HSE run on diamond cubic Si in Fd-3m, selenium–vacancy pair, most favourable atomic arrangement for each defect charge (remark: the spin is unsure; a charge isn't stable at this strain) finished: charge transition level ε(0/-1) relative to the VBM at +2% biaxial strain in the (001) plane, most favorable defect orientation = 0.866 eV